First-principles data

compound & symmetry & functional & result \\
\hline
V$_{6}$FeSn & Pm-3, no. 200 & r2SCAN meta-GGA & EFG V$_{zz}$ (Sn) 1.22 ×10²¹ V/m²; EFG asymmetry (Sn) 0.89 \\
MoRh$_{6}$Ir$_{2}$ & C2/m, no. 12 & r2SCAN meta-GGA & ⟨q$_{Bader}$⟩(Mo) 1.11 e; ⟨q$_{Bader}$⟩(Rh) -0.07 e; ⟨q$_{Bader}$⟩(Ir) -0.34 e \\
Tl$_{3}$CdNp$_{2}$O$_{9}$ & P-3m1, no. 164 & r2SCAN meta-GGA & theoretical band gap 0.48 eV \\
Ba$_{2}$Pt$_{3}$ & Cmce, no. 64 & r2SCAN meta-GGA & Fermi-level DOS projected onto Ba 5d orbitals (per eV per Ba atom) 0.21; Fermi-level DOS projected onto Pt 5d orbitals (per eV per Pt atom) 0.16 \\
LaYAg & I4mm, no. 107 & r2SCAN meta-GGA & 5d orbital population per La atom (occupied states) 2.4; barycentre of the filled part of the La 5d band referenced to the Fermi energy -1.18 eV; 4f orbital population per La atom (occupied states) 0.1; barycentre of the filled part of the La 4f band referenced to the Fermi energy -0.83 eV; 4d orbital population per Y atom (occupied states) 2.0; barycentre of the filled part of the Y 4d band referenced to the Fermi energy -1.24 eV \\
CuScSnS$_{3}$ & Pnma, no. 62 & r2SCAN meta-GGA & formation enthalpy -1.14 eV/atom \\
La4Ni3Ag & Pmm2 & r2SCAN meta-GGA & density of states at the Fermi level 0.82 per eV per atom \\
TaVP & Pnma, no. 62 & r2SCAN meta-GGA & incompressibility 241 GPa \\
PtCu$_{7}$ & Fm-3m, no. 225 & r2SCAN meta-GGA & ⟨q$_{Bader}$⟩(Pt) -0.75 e; ⟨q$_{Bader}$⟩(Cu) 0.11 e \\
LaZn$_{2}$P$_{2}$ & P-3m1, no. 164 & r2SCAN meta-GGA & average volume per atom 20.1 Å^3/atom \\
Ag3ZnGa2 & Pmmn & r2SCAN meta-GGA & imaginary part of the interband dielectric function at 0.5 eV 121; imaginary part of the interband dielectric function at 0.75 eV 64; imaginary part of the interband dielectric function at 1 eV 39; imaginary part of the interband dielectric function at 1.25 eV 35; imaginary part of the interband dielectric function at 1.5 eV 33; imaginary part of the interband dielectric function at 2 eV 21 \\
C$_{12}$H$_{8}$FeN$_{10}$ & C2/m, no. 12 & r2SCAN+rVV10 & m$_{e}$* (DOS) 6.8 mₑ; effective density of states in the conduction band at 300 K 4.4e+20 cm^-3; energy separation between the two lowest conduction bands 0.18 eV; m$_{h}$* 2.0 mₑ; hole DOS mass m$_{dh}$ 5.4 mₑ; VB effective density of states at 300 K 3.1e+20 cm^-3 \\
palladium(IV) fluoride & Cmce, no. 64 & r2SCAN+rVV10 & formation enthalpy -1.31 eV/atom \\
C10H9NO6Zn & P-1 & r2SCAN+rVV10 & formation enthalpy -0.57 eV/atom \\
Rb$_{2}$PbGeCl$_{6}$ & P1, no. 1 & r2SCAN+rVV10 & m$_{e}$* along [1−1−1] 0.11 mₑ; conduction-band effective mass at 11° from [1−11] 1.4 mₑ; conduction-band effective mass at 13° from [11−1] 1.4 mₑ \\
Ho$_{2}$OsB$_{6}$ & Pbam, no. 55 & r2SCAN meta-GGA & mean interband ε″ (800–2500 nm) 11 \\
Rb$_{3}$Na$_{2}$IrO$_{6}$ & C2/m, no. 12 & r2SCAN meta-GGA & average volume per atom 15.6 Å^3/atom \\
Ba2MgAg6In & C2/m & r2SCAN meta-GGA & volume-normalised absorption cross-section of a small spherical particle in water over 400–700 nm 40 μm²/μm³; volume-normalised absorption cross-section of a small spherical particle in water over 700–1350 nm 4.6 μm²/μm³ \\
La$_{2}$TiN$_{3}$H & Immm, no. 71 & r2SCAN shifted to the HSE06 gap & refractive index n$_{a}$ at 589 nm 3.15; index of refraction for b-polarized light (589 nm) 3.49; refractive index along the c axis at 589 nm 4.43 \\
Ti$_{2}$RhSn & P4/mmm, no. 123 & r2SCAN meta-GGA & EFG V$_{zz}$ (Ti) -2.19 ×10²¹ V/m²; EFG asymmetry (Ti) 0.04; size of the Ti NMR quadrupolar coupling C$_{Q}$ 13.1 MHz; highest Ti NQR frequency 2.80 MHz; EFG V$_{zz}$ (Rh) -6.19 ×10²¹ V/m²; EFG asymmetry (Rh) 0.00 \\
YZr$_{2}$Pb & Cmcm, no. 63 & r2SCAN meta-GGA & colour parameter L* 77; CIELAB a* -4; b* 5; chroma in the CIE L*a*b* colour space 6 \\
alpha-FASI & Amm2, no. 38 & r2SCAN meta-GGA & m*$_{h}$,∥c 0.10 mₑ; hole effective mass along b 0.12 mₑ; m$_{h}$* (∥ a) 0.13 mₑ \\
yttrium monotelluride & P6$_{3}$/mmc, no. 194 & r2SCAN+rVV10 & bare plasma frequency ω$_{pl}$ 2.39 eV; rms electron group velocity at E$_{F}$ 4.01 ×10⁵ m/s; resistivity–mean free path product (ρλ) 39.8 ×10⁻¹⁶ Ω m²; lowest plasma frequency ω$_{p}$ 2.06 eV; ω$_{p}$,max 2.54 eV; ρ × λ (best axis) 38.0 ×10⁻¹⁶ Ω m² \\
La4Ir2Au & Pnma & r2SCAN meta-GGA & Fermi-level DOS projected onto La 5d orbitals (per eV per La atom) 0.67; Fermi-level DOS projected onto La 4f orbitals (per eV per La atom) 0.072; Fermi-level DOS projected onto Ir 5d orbitals (per eV per Ir atom) 0.11; Fermi-level DOS projected onto Au 5d orbitals (per eV per Au atom) 0.034 \\